Calculated properties

formula  space group  functional  result
W4SiTe8  F-43m, #216  r2SCAN+rVV10  formation energy -0.01 eV per atom
Ti2BS  R-3m, #166  PBEsol  shear modulus 112 GPa; Young's modulus 272 GPa